DFT results

When CaGe2P2 (space group P4_2mc) is calculated with r²SCAN, the electric field gradient V_zz at P is -6.96 ×10²¹ V/m² and the EFG asymmetry parameter η at the P site is 0.56.